{"formula": "Ba3Ta2O5N2", "sg": "Cmc21", "xc": "r²SCANh", "formation energy per atom [eV atom⁻¹]": -2.73}
{"formula": "LiTl2CoF6", "sg": "Fm-3m, No. 225", "xc": "HSE06 hybrid DFT", "calculated smallest direct gap [eV]": 2.07}